DFT results

* ZnInGaO4 (R3m), Sb on Ga's site, ordered model, neutral, 1e20 defects/cm³: r²SCAN + T-matrix and Boltzmann transport (remark: this method missed its lab check; the real, disordered material conducts heat much less well; rough, as an atom is too loosely held to be harmonic) 300 K lattice thermal conductivity k⊥c 15.5 W/m·K, c-axis lattice thermal conductivity κL at 300 K 12.0 W/m·K
* m-phase HfO2(001) on an amorphous SiO2 layer, O atom (bonded to 2 Si at 1.60 to 1.61 Å with an angle of 142°; 6.7 Å into the amorphous SiO2 from the interface) in a stack: r²SCAN ΔSCF on HSE06 geometries (remark: atoms' shifts narrowly missed their lab check; one small model of the interface; includes this model's interface dipole) O 1s core-level shift relative to the mean binding energy inside the monoclinic HfO2 1.82 eV